{"formula": "Ta5Nb", "sg": "P2/m", "xc": "PET-OMAD-S (machine-learned potential)", "ΔEf [eV atom⁻¹]": 0.00}
{"formula": "Sn2GeSiO8", "sg": "Imm2", "xc": "SevenNet-l3i5 (machine-learned potential)", "ΔEf [eV atom⁻¹]": -1.78}
{"formula": "HfZrGeSi3N8", "sg": "Pm", "xc": "DFT (PBEsol)", "ΔEf [eV atom⁻¹]": -0.95}
{"formula": "Sr2PH", "sg": "P3m1", "xc": "DFT (PBE)", "remark": "doubtful: it includes the strain energy of another functional's geometry", "ΔEf [eV atom⁻¹]": -0.79}
{"formula": "Sn4S7Se", "sg": "Pm", "xc": "PET-MAD-S 1.6+D3(BJ) (machine-learned potential)", "ΔEf [eV atom⁻¹]": -0.58}
{"formula": "HfGeW2O10", "sg": "Pmm2", "xc": "r2SCAN meta-GGA", "remark": "doubtful: it includes the strain energy of another functional's geometry", "ΔEf [eV atom⁻¹]": -2.36}
{"formula": "Na3WMo2O6", "sg": "C2/m", "xc": "r²SCAN+D3(BJ)-ATM", "remark": "doubtful: it includes the strain energy of another functional's geometry", "ΔEf [eV atom⁻¹]": -1.82}
{"formula": "Pd6Bi3SbSe4", "sg": "Cm", "xc": "PET-OMAD-S (machine-learned potential)", "ΔEf [eV atom⁻¹]": -0.38}
{"formula": "Tl6TaNbSe8", "sg": "P-43m", "xc": "MACE-MPA-0 (machine-learned potential)", "ΔEf [eV atom⁻¹]": -0.60}
{"formula": "Ti2Sn2MoSe10", "sg": "C2", "xc": "PET-MAD-S 1.6 (machine-learned potential)", "remark": "doubtful: it includes the strain energy of another functional's geometry", "ΔEf [eV atom⁻¹]": -0.72}
{"formula": "InAl3As4", "sg": "I4/mmm", "xc": "DFT (PBEsol)", "ΔEf [eV atom⁻¹]": -0.16}
{"formula": "α-trimagnesium dibismuthide", "xc": "r2SCAN meta-GGA", "ΔEf [eV atom⁻¹]": -0.29, "lab value": "formation enthalpy = -36.5 kcal/mol"}
{"formula": "La2Ni2In", "sg": "P4/mbm", "xc": "DFT (PBEsol)", "ΔEf [eV atom⁻¹]": -0.44}
{"formula": "InGaAl2P4", "sg": "P3m1", "xc": "DFT (PBEsol)", "ΔEf [eV atom⁻¹]": -0.41}
{"formula": "MoVS2Te2", "sg": "P-6m2", "xc": "PBE+D3(BJ)", "ΔEf [eV atom⁻¹]": -0.59}
{"formula": "InGaSe2", "sg": "P-3m1", "xc": "r²SCAN+D3(BJ)", "remark": "doubtful: it includes the strain energy of another functional's geometry", "ΔEf [eV atom⁻¹]": -0.65}
{"formula": "In4AlP3As2", "sg": "R3m", "xc": "DFT (PBE)", "ΔEf [eV atom⁻¹]": -0.29}
{"formula": "TaAs2 (tantalum diarsenide)", "sg": "C2/m", "xc": "PET-OMat-S (machine-learned potential)", "ΔEf [eV atom⁻¹]": -0.41}
{"formula": "In2GaAlSb4", "sg": "Cm", "xc": "DFT (PBEsol)", "ΔEf [eV atom⁻¹]": -0.08}
{"formula": "Cs6TeSF2", "sg": "Fm-3m", "xc": "SevenNet-0+D3(BJ) (machine-learned potential)", "ΔEf [eV atom⁻¹]": -1.66}
{"formula": "orthorhombic palladium disulfide", "xc": "rVV10", "ΔEf [eV atom⁻¹]": -0.39, "lab value": "formation enthalpy = -19.4 kcal/mol (298 K)"}
{"formula": "Ga5P3As2", "sg": "R3m", "xc": "DFT-LDA", "remark": "doubtful: it includes the strain energy of another functional's geometry", "ΔEf [eV atom⁻¹]": -0.38}
{"formula": "calcite-type aluminium orthoborate", "sg": "R-3c", "xc": "LAK", "ΔEf [eV atom⁻¹]": -2.99}
{"formula": "LaNi2Ge2", "sg": "I4/mmm", "xc": "AM05", "ΔEf [eV atom⁻¹]": -0.69}